Computed values

CaLa2O6Rh (R-3) ((0001) in-plane biaxial strain of -2.25%, no out-of-plane cell relaxation) was studied in DFT (PBEsol), where its degree of spin polarisation around E_F equals -83.02 %, its max. atomic spin moment m_s equals 0.533 μ_B, its strain energy E_s equals 14.42 meV per atom and its direction-averaged in-plane stress σ_ip (positive for tension) equals -8.215 GPa.

Within SOGGA11, Mg3Sn3Se2Te4 (C2/m) (+1% uniaxial strain along [001]) is found to have a V/N of 27 Å^3/atom.

SrRh2Se6 (P-31m) was studied in DFT-LDA, where its computed band gap E_g equals 0.0 eV.

C4H2N4S4 (C2/c) was studied in DD-RSH-CAM, where its computed minimum direct band gap equals 6.151 eV.